DFT results

SevenNet-0 (machine-learned potential) gives the (101) surface of YSc2Pd3 (space group P4/mmm) (9.4 Å film) an E_surf of 1.13 J/m^2.

HSE06 hybrid DFT gives a neutral Si vacancy in Ge6SiC (space group R3m) (32-atom cell, from the pure elements) (remark: doubtful: it includes the strain energy of another functional's geometry) a defect formation energy of 3.39 eV.